{"formula": "hydroxylated α-cristobalite SiO₂(101) (4.9 OH/nm², single silanols)", "case": "etch step (*O)SiF2(CH3) + HCl(g) → *OH + SiClF2(CH3)(g) (HCl breaking the last Si-O back bond), simulation box with 1.63 nm² in-plane area", "xc": "HSE06-D3(BJ)//r²SCAN+rVV10", "remark": "r2SCAN+rVV10 missed its lab check on barriers", "E_act (adsorbed reactants → TS) [eV]": 1.27, "transition state energy E_TS referenced to the free reactants [eV]": 0.90, "reverse barrier height measured from the adsorbed product state [eV]": 0.76, "effective activation energy E_a,eff (largest rise from any state to any subsequent state, desorption included) [eV]": 1.27}